Simulation summary

We ran DFT-r2SCAN on the (118) surface of TaNiB2 (space group I41/amd) and found that its surface energy is 2.80 J/m2.
We ran DFT-r2SCAN on the (11-20) face of WC-type OsB and found that its surface energy is 3.57 J/m2.
When the (0001) face of CaZnHf<sub>2</sub>O<sub>6</sub> (space group R-3) is calculated with DFT-r2SCAN, the surface energy is 0.48 J/m2.
We ran DFT-r2SCAN on the (011) face of KBa<sub>3</sub>Al<sub>5</sub>SiO<sub>12</sub>Te (space group P2) and found that its surface energy is 0.93 J/m2.
When the (-111) face of ZrGe<sub>8</sub>Si<sub>3</sub>Se<sub>24</sub> (space group P1) is calculated with r2SCAN+rVV10, the surface energy is 0.55 J/m2.
When the (10-1) face of Mn<sub>2</sub>CrSbO<sub>6</sub> (space group P-1) is calculated with r2SCAN+U, the surface energy is 0.78 J/m2.
When the (02-1) surface of NaMoSeS (space group P-1) is calculated with r2SCAN+rVV10 (remark: may be polar), the surface energy is 0.83 J/m2.
When the (10-12) face of ScWC<sub>2</sub> (space group P6<sub>3</sub>/mmc) is calculated with DFT-r2SCAN, the surface energy is 1.97 J/m2.